Calculated properties

Compound & Space group & System & Functional & Remark & Defect formation energy [eV] \\
\hline
Sn$_{3}$PS$_{4}$F$_{3}$ & R3 & point defect Sn$_\text{S}^{0}$ (site 2 of 2), 33-atom supercell, elemental reference states & HSE & doubtful: it includes the strain energy of another functional's geometry & 2.23 \\
ScAgZrSe4 & Imma & neutral Sc vacancy, 28-atom cell, from the pure elements & HSE & doubtful: it includes the strain energy of another functional's geometry & 8.08 \\
PbMg$_{2}$F$_{6}$ & P$\bar{3}$1m & point defect V$_\text{Mg}^{0}$, 27-atom supercell, elemental reference states & WC & doubtful: it includes the strain energy of another functional's geometry & 9.97 \\
VZrO$_{4}$ & P2/c & point defect Zr$_\text{V}^{0}$, 24-atom supercell, elemental reference states & GGA-PBEsol & - & -2.42 \\
AgIn2 & Fm-3m & neutral In-on-Ag antisite, 24-atom cell, In-rich & HSE & doubtful: it includes the strain energy of another functional's geometry & 0.33 \\
Ti$_{3}$Zr$_{4}$N$_{7}$ & P$\bar{1}$ & point defect V$_\text{Ti}^{0}$ (site 2 of 2), 28-atom supercell, elemental reference states & rMS-RPBEl & doubtful: it includes the strain energy of another functional's geometry & 2.81 \\
PdPt$_{4}$Ru & P4/mmm & point defect V$_\text{Pd}^{0}$, 54-atom supercell, elemental reference states & PET-OMAD-S (machine-learned potential) & - & 1.31 \\
NaYIn2I6 & R3 & neutral vacancy on the I sublattice (site 1 of 2), supercell size: 30 atoms, reference: pure elements & GGA-PBEsol & - & 3.22 \\